Computed values

According to r²SCAN, a vacancy–hydrogen defect pair (V<sub>In</sub>–H<sub>i</sub>) in bixbyite In<sub>2</sub>O<sub>3</sub> in Ia-3 (net charge -2, at the In lattice position having 6 O atoms 2.13 to 2.23 Å away) has a Bader charge of In (mean over 2 atoms 3.3 Å from the defect's centre) of 1.93 e, a Bader charge of In (mean over 2 atoms 3.5 Å from the defect's centre) of 1.92 e, a Bader charge of In (one atom 3.6 Å from the defect's centre) of 1.94 e, a Bader charge of O (mean over 2 atoms 3.8 Å from the defect's centre) of -1.29 e and a Bader charge of In (mean over 2 atoms 3.8 Å from the defect's centre) of 1.94 e.